Q: What does HSE12+SOC give for SnZnBa2 [Fm-3m] (remark: doubtful: the gap is so narrow that the bands may be inverted)?
A: The hole effective mass mh* harmonically averaged over directions is 0.117 m_e.

Q: What does r²SCAN+rVV10 give for Mo3SSe3Te2 [P3m1] (remark: without LO-TO splitting)?
A: The highest Γ-point phonon frequency is 364 cm-1.

Task: estimate the DFT (r2SCAN) result for Pt2MgGa [P4/mmm].
Answer: crystal density 13.27 g/cm^3, ⟨dNN⟩ 2.683 angstrom, cell length a 2.907 angstrom, unit-cell parameter c 7.167 angstrom and mean bond length between the Mg site and its 12 nearest neighbours 2.850 angstrom

Task: estimate the rigid-ion Morse (force field) result for Mg2Ge3O8 [C2/m].
Answer: compression modulus 160 GPa

Q: What does DFT (PBEsol) give for ordered Ga0.25Al0.75N [Cm] (-1.5% biaxial strain parallel to (001))?
A: The V/N is 10.5 Å³/atom.

Q: What does DFT (PBEsol) give for Li3Zn [P-6m2]?
A: The V/N is 16.8 Å³/atom.

Task: estimate the hybrid DFT (HSE06) result for MoW2GeC4 [P3m1].
Answer: calculated energy band gap 0.00 eV

Q: What does DFT (PBEsol) give for SnNiAg [P4_2/mmc] (remark: without LO-TO splitting)?
A: The highest Γ-point phonon frequency is 251 cm-1.

Task: estimate the PBEsol+U result for Y2N [R-3m].
Answer: V/N 20.3 Å³/atom

Q: What does DFT (r2SCAN) give for CuFeN [P4/nmm] (at 8 gigapascals)?
A: The lowest Γ-point phonon frequency excluding acoustic modes (imaginary reported as negative) is 85.93 cm-1.

Q: What does hybrid DFT (HSE06) give for VNbO5 [P4/nmm]?
A: The formation energy per atom is -2.59 eV atom⁻¹.

Q: What does r²SCAN+rVV10 give for MoNbSeTe3 [P3m1] (+3% biaxial strain parallel to (0001))?
A: The lowest Γ-point phonon frequency excluding acoustic modes (imaginary reported as negative) is 21.26 cm-1.

Task: estimate the r²SCAN+D3(BJ) result for In4BiSb3S4 [P1].
Answer: average electron effective mass 0.19 m_e

Q: What does WC give for NiPtCoMn [Pmmm] (+1.5% biaxial strain parallel to (001))?
A: The magnetic moment is 1.47 μB/atom.

Task: estimate the LDA+SOC result for ordered In0.5Ga0.5S0.25Te0.75 [Pm].
Answer: calculated energy band gap 0.24 eV

Task: estimate the MACE-MPA-0 (machine-learned potential) result for NbZrP2 [R3m].
Answer: formation energy per atom -1.08 eV atom⁻¹

Q: What does GAM give for Hf4AlN4 [I4/m] (at 16 gigapascals)?
A: The density of states N(E) averaged over approximately EF ± 0.2 eV is 0.418 states/eV per atom.

Q: What does DFT (PBEsol) give for YNa2SbTe4 [P2/m]?
A: The V/N is 30.8 Å³/atom.

Q: What does DFT (r2SCAN) give for Hg3Pt2Sr [P6/mmm] (sheared by +2.25% between the [0001] and [11-20] axes) (remark: without LO-TO splitting)?
A: The highest Γ-point phonon frequency is 169 cm-1.

Q: What does DFT (PBEsol) give for AlAuAgAsS4 [P1]?
A: The speed of sound (shear waves, polycrystal) is 1.779 km/s and the elastic Debye temperature θD is 215.2 K.

Q: What does N12 give for Zn2SnS4 [I-4] (remark: doubtful: it includes the strain energy of another functional's geometry)?
A: The formation energy per atom is -0.55 eV atom⁻¹.

Task: estimate the hybrid DFT (HSE06) result for ordered ScTe0.5S0.5 [P6_3/mmc].
Answer: formation energy per atom -1.73 eV atom⁻¹

Task: estimate the DFT (PBEsol) result for BiPO4 [Cmcm] (at 8 gigapascals).
Answer: mean high-frequency relative permittivity 4.396 and polarization-averaged long-wavelength refractive index 2.097

Q: What does PET-OMAD-S (machine-learned potential) give for Au3AgTa6 [Amm2]?
A: The V/N is 17.2 Å³/atom.